compound	system	theory	remark	isotropic ²⁹Si hyperfine coupling a [MHz]	axial ²⁹Si hyperfine coupling b (A∥ = a + 2b) [MHz]
Si	substitutional Fe, charge +1, spin 3/2, about Cs symmetry, nucleus: Si with 4 Si at 2.36 to 2.37 Å, 5.98 Å from the atom with the most spin, mean of 2 alike	PBEsol on HSE06 geometries	not fully relaxed; another electronic state than HSE06's; may be spin-contaminated; not a gapped ground state in this method; sensitive to the k-mesh; the isotropic part lacks core polarization	-0.92	0.24